First-principles data

Formula  Symmetry  Case  Method  Calculated Eg (direct) [eV]
HfSiC2  P3m1  (11-20) surface, 8.3 Å film  PBE  0.805
rubidium hexafluorosilicate(110) surface  Fm-3m, #225  slab thickness = 9.2 Å  HSE06@PBE  8.642
Cd3SSeTe(010) surface  Imm2, #44  slab thickness = 6.6 Å  PBEsol  1.181
In2Al2PAs3(010) surface  Cm, #8  slab thickness = 8.2 Å  PBEsol+D3  1.502